Computed values

r2SCAN gives orthorhombic NbTiSb in No. 62 a states at the Fermi level of 0.54 per eV per atom.

r2SCAN predicts that tetragonal Ir4SrGe6 in No. 121 (remark: elastically unstable) has an elastic constant (C11) of 277 GPa, an elastic constant (C12) of 73.9 GPa, an elastic constant (C13) of 96.1 GPa, an elastic constant (C33) of 310 GPa, an elastic constant (C44) of 90.5 GPa and an elastic constant (C66) of -2.1 GPa.

r2SCAN predicts that monoclinic AuMg2Sr2 in No. 15 has a computed band gap of 0.00 eV.

r2SCAN gives monoclinic IrV2Ge in No. 11 a net moment of 0.00 μB/atom.

r²SCAN+U shifted to the HSE06 gap predicts that rhombohedral ZnCrB2O6 in No. 148 has a refractive index at long wavelengths of 2.30, an electronic permittivity of 5.28, a refractive index at 589 nm of 3.18, a birefringence at long wavelengths of 0.114, a birefringence at 589 nm of 0.281 and an onset of direct absorption at 1 per μm of 2.21 eV.

r²SCAN+SOC gives LaFeIn5 in P4/mmm an orbital moments (spins along c, Fe) of 0.061 μB and an orbital moments (spins along a, Fe) of 0.077 μB.

r2SCAN gives tetragonal Ag4Mg8Sr in No. 139 a bulk modulus of 50 GPa.

r2SCAN gives orthorhombic Rh5Zr2Si in No. 55 a unscreened plasma energy of free electrons of 2.74 eV, a least unscreened plasma energy over polarisations of 2.25 eV, a lowest plasmon of 14.04 eV, a sunlight absorbed by an opaque piece of 46 %, a daylight through a 10 nm film of 16 % and a width of hyperbolic range of 0.00 eV.

r2SCAN predicts that tetragonal ordered LaAu2In0.5Ga1.5 in No. 115 has a volume of 21.6 Å³/atom.

r2SCAN gives monoclinic PdHgF4 in No. 14 a Neel temperature of 116 K, a mean field temperature of 218 K, a Curie Weiss temperature of -229 K, a magnon bandwidth of 56 meV, a fastest magnon speed of 24 km/s and a slowest magnon speed of 5.5 km/s.

r²SCAN+rVV10 gives rhombohedral GaRhCaSr in No. 160 a volume of 30.1 Å³/atom.

r²SCAN+rVV10 gives rhombohedral NpHgRb2Cl6 in No. 148 a magnetisation of 0.10 T.

r2SCAN predicts that tetragonal Sn3PtPd4La2 in No. 115 has a field gradient Vzz (La) of 3.33 ×10²¹ V/m², a field gradient's asymmetry (La) of 0.67, a quadrupole coupling size (La) of 16.6 MHz and a highest NQR line (La) of 3.38 MHz.

HSE06 predicts that rhombohedral ScMg3Rb2F12 in No. 166 has a sizes of the largest moments within atomic spheres (F) of 0.16 μB.

r2SCAN gives cubic ordered Ba0.5Sr0.5Ag in No. 225 an absorption of a small sphere in water (400 to 700 nm) of 22 μm²/μm³ and an absorption of a small sphere in water (700 to 1350 nm) of 17 μm²/μm³.

r²SCAN+rVV10 predicts that rhombohedral ordered K0.5Li0.5BeCl3 in No. 148 has an energy of formation of -1.87 eV/atom.